First-principles data

r²SCAN run on LaYIn (I4mm) finished: CIE L* = 79, CIELAB red-green coordinate a* = 0.00, b* value = 0.00, chroma in the CIE L*a*b* colour space = 0.00
r²SCAN run on Ni2Pt9Au (P4/mmm) finished: Vzz(Ni) = 4.84 ×10²¹ V/m², nickel electric field gradient (EFG) asymmetry parameter = 0.00, Ni quadrupolar coupling magnitude = 19.0 MHz, max. NQR freq. (Ni) = 9.48 MHz
r2SCAN+U run on triclinic perovskite BiNiO3 finished: occupation n_2p per O atom = 5.0, VBM-referenced center of mass of the occupied O 2p partial DOS = -3.14 eV
r²SCAN run on Ti4NiZn3 (P4/mmm) finished: logarithmic volume derivative of the magnetic moment = 1.56, hydrostatic bulk modulus = 124 GPa